When a T-phase (P42/nmc) ZrO$_2$ (112) film with 8 layers of metal ions and vacuum on both sides (indexed on a 3.6 × 3.6 × 5.2 Å cell, with 3 HCl taken up on each face per 37 Å² cell) is calculated with r2SCAN+rVV10 (remark: not checked against measurements), the energy of the crystal that it was cut from relative to the bulk monoclinic (P21/c) phase is 60.9 meV per cation.